Simulation summary

According to PBEsol, an ultrathin sheet of molybdenum tungsten sulfide MoW3S8 (remark: doubtful: the cell and its end members may not have kept one structure) has an E_mix (reference: MoS2 and WS2 sheets of the same type) of -1.576 meV atom⁻¹.